DFT results

An O atom (in C5H8O2; bonded to H and C; accepting an H bond from O, donating an H bond to O) of reacted acetylacetone (enol) (inserted into a surface Si-Si bond) on Si(100)-(2×1), with one OH and one H on each dimer, and every OH on the same side of the row (coverage 0.85 per nm²) was studied in PBEsol ΔSCF on r²SCAN+rVV10 geometries (remark: other products may be lower), where its core-level O 1s binding energy (from the vacuum level of the adsorbate-free surface, calibrated to one measured line) equals 537.62 eV.
A surface O atom (bonded to H and Si, and to Al of the adsorbate; 0.1 Å below the adsorbate-free surface's top heavy atom) beside the adsorbed product of the step O-AlMe2* + NH3 → O-AlMe(NH2)* + CH4 (earlier: AlMe3 monomer binds at O-H and loses Me as CH4) on (101) surface of α-cristobalite SiO2 with a single-silanol density of 4.9 nm⁻² (coverage = 0.61/nm2) was studied in HSE06 ΔSCF on r²SCAN+rVV10 geometries (remark: its lab check passed, but had no case like this; the product may have lower forms), where its core-level O 1s binding energy (from the vacuum level of the adsorbate-free surface, calibrated to one measured line) equals 540.09 eV and its core-level O 1s binding-energy shift (relative to the substrate's own line) equals 2.13 eV.
Within HSE06 ΔSCF on r²SCAN+rVV10 geometries, an O atom (bonded to H and C; donating an H bond to O) of intact adsorbed acetylacetone (enol) on bare (100)-oriented germanium surface with asymmetric dimers in a primitive (2×2) pattern (coverage = 0.78/nm2) is found to have a core-level O 1s binding energy (from the vacuum level of the adsorbate-free surface, calibrated to one measured line) of 536.67 eV.
A surface O atom (bonded to 2 Hf, and to C of the adsorbate; level with the adsorbate-free surface's top heavy atom) beside intact adsorbed HCOOH on clean monoclinic HfO2(-111) surface (coverage = 0.76/nm2) was studied in PBEsol ΔSCF on r²SCAN+rVV10 geometries (remark: its lab check passed, but had no case like this; at best metastable, as a reacted form is lower), where its core-level O 1s binding energy (from the vacuum level of the adsorbate-free surface, calibrated to one measured line) equals 536.80 eV and its core-level O 1s binding-energy shift (relative to the substrate's own line) equals 1.15 eV.